A Ga atom (bonded to 4 O; to 5 O without the defect; 2.38 Å from the defect) at an O vacancy (charge +2; the missing O was bonded to 2 Ga and 1 Zn; nearest metals Ga at 1.6 Å, Ga at 2.4 Å, Zn at 2.7 Å, Ga at 3.0 Å and Ga at 3.5 Å) in amorphous In-Ga-Zn oxide (In:Ga:Zn = 1:4:1) was studied in DFT (r2SCAN) (remark: such values missed their lab check; a learned potential made the glass; includes a lasting rearrangement of the glass), where its ⁷¹Ga quadrupolar coupling constant C_Q equals -11.3 MHz and its EFG asymmetry parameter η equals 0.81. A Ga atom (bonded to 4 O; 3.92 Å from the defect) at an O vacancy (charge +2; the missing O was bonded to 3 Ga; nearest metals Ga at 1.8 Å, Ga at 2.0 Å, Ga at 2.3 Å, Ga at 2.5 Å and Ga at 3.2 Å) in a-InGaO (In:Ga = 1:5) was studied in LAK on r²SCAN geometries (remark: such values missed their lab check; a learned potential made the glass; includes a lasting rearrangement of the glass), where its ⁷¹Ga quadrupolar coupling constant C_Q equals -18.9 MHz. Within LAK on r²SCAN geometries, a Ga atom (with a share of the trapped electrons; neighbours O at 1.86, 1.91 and 1.93 Å; nearest metal Ga at 2.43 Å; 2.82 Å from the defect) at an O vacancy holding one H (charge -1; as H on metal; the missing O was bonded to 1 Ga and 3 Zn; nearest metals Zn at 1.9 Å, Zn at 2.0 Å, Ga at 2.1 Å, Zn at 2.7 Å and Ga at 2.8 Å) in amorphous In-Ga-Zn oxide (In:Ga:Zn = 1:3:6) (remark: such values missed their lab check; a learned potential made the glass; metals trap two of the electrons, and in HSE06 such forms are almost never as stable as charge +1) is found to have a ⁷¹Ga quadrupolar coupling constant C_Q of 22.9 MHz and an EFG asymmetry parameter η of 0.21. Within LAK on r²SCAN geometries, a Ga atom (bonded to 4 O; 3.29 Å from the defect) at interstitial H (charge -1; as a hydroxyl; nearest metals Zn at 2.4 Å, Ga at 2.4 Å, Zn at 2.4 Å, Zn at 2.7 Å and Ga at 3.1 Å) in amorphous indium gallium zinc oxide with an atomic ratio of In:Ga:Zn = 2:1:3 (remark: such values missed their lab check; a learned potential made the glass; it may ionize in a larger cell; metals trap two of the electrons, and in HSE06 such forms are almost never as stable as charge +1; the sign means little, as η is near 1) is found to have a ⁷¹Ga quadrupolar coupling constant C_Q of 7.5 MHz. Within DFT (r2SCAN), a Ga atom (bonded to 4 O; to 5 O without the defect; 3.66 Å from the defect) at an O vacancy (charge 0; the missing O was bonded to 3 Ga and 1 Zn; nearest metals Ga at 1.4 Å, Ga at 1.8 Å, Zn at 2.6 Å, Ga at 2.8 Å and Ga at 3.5 Å) in a-GaZnO (Ga:Zn = 5:1) (remark: such values missed their lab check; a learned potential made the glass; includes a lasting rearrangement of the glass) is found to have a ⁷¹Ga quadrupolar coupling constant C_Q of -22.5 MHz and an EFG asymmetry parameter η of 0.37. A Ga atom (bonded to 5 O; 3.50 Å from the defect) at an O vacancy holding one H (charge -1; as H on metal; the missing O was bonded to 2 Ga and 2 Zn; nearest metals Ga at 1.6 Å, Ga at 2.1 Å, Zn at 2.4 Å, Zn at 3.3 Å and Zn at 3.4 Å) in a-GaZnO (Ga:Zn = 2:1) was studied in DFT (r2SCAN) (remark: such values missed their lab check; a learned potential made the glass; metals trap two of the electrons; includes a lasting rearrangement of the glass; the sign means little, as η is near 1), where its ⁷¹Ga quadrupolar coupling constant C_Q equals -11.3 MHz and its EFG asymmetry parameter η equals 0.96. A Ga atom (bonded to 4 O at 1.80 to 1.85 Å) in amorphous Ga2O3 (defect-free, quenched sample 5) was studied in r²SCAN with semicore states (remark: such values missed their lab check; a learned potential made the glass; the sign means little, as η is near 1), where its ⁷¹Ga quadrupolar coupling constant C_Q equals -14.3 MHz. Within LAK on r²SCAN geometries, a Ga atom (bonded to 5 O at 1.87 to 2.04 Å) in a-InGaO (In:Ga = 2:1) (non-defective cell, melt-quench realization 6) (remark: such values missed their lab check; a learned potential made the glass) is found to have a ⁷¹Ga quadrupolar coupling constant C_Q of 9.3 MHz. Within LAK on r²SCAN geometries, a Ga atom (bonded to 5 O at 1.86 to 1.98 Å) in amorphous In-Ga-Zn oxide (In:Ga:Zn = 3:2:1) (defect-free, quenched sample 7) (remark: such values missed their lab check; a learned potential made the glass; the sign means little, as η is near 1) is found to have a ⁷¹Ga quadrupolar coupling constant C_Q of 8.5 MHz. Within HSE06 on r²SCAN geometries, a Ga atom (bonded to 4 O; 2.40 Å from the defect) at an O vacancy holding two H (charge +2; as one H on metal and a hydroxyl; the missing O was bonded to 2 Ga and 1 Zn; nearest metals Ga at 1.7 Å, Ga at 1.9 Å, Zn at 2.3 Å, Zn at 2.7 Å and Ga at 3.4 Å) in a-GaZnO (Ga:Zn = 1:1) (remark: such values missed their lab check; a learned potential made the glass) is found to have a ⁷¹Ga quadrupolar coupling constant C_Q of 17.7 MHz. A Ga atom (bonded to 4 O; 3.91 Å from the defect) at an O vacancy (charge 0; the missing O was bonded to 1 In, 1 Ga and 2 Zn; nearest metals In at 1.5 Å, Zn at 1.8 Å, Ga at 2.0 Å, Zn at 2.5 Å and Ga at 3.6 Å) in amorphous indium gallium zinc oxide with an atomic ratio of In:Ga:Zn = 1:3:2 was studied in LAK on r²SCAN geometries (remark: such values missed their lab check; a learned potential made the glass), where its ⁷¹Ga quadrupolar coupling constant C_Q equals 8.2 MHz. Within LAK on r²SCAN geometries, a Ga atom (bonded to 4 O at 1.80 to 1.86 Å) in amorphous indium gallium zinc oxide with an atomic ratio of In:Ga:Zn = 1:2:1 (non-defective cell, melt-quench realization 8) (remark: such values missed their lab check; a learned potential made the glass) is found to have a ⁷¹Ga quadrupolar coupling constant C_Q of -14.2 MHz.